Calculations on Pd at the Σ13 (510)[001] symmetric tilt grain boundary in bcc Mo (substituting for Mo 1.3 Å from the boundary plane, one solute atom per 0.76 nm²) with DFT-r2SCAN (remark: this method missed its lab check) yield an impurity segregation energy with respect to the substitutional position in bulk Mo (negative = attractive) of -0.90 eV.